Computed values

DFT (PBEsol) run on S in P3221 finished: wavenumber of the lowest-lying optical phonon at the Brillouin zone centre (negative if imaginary) = 111.7 cm⁻¹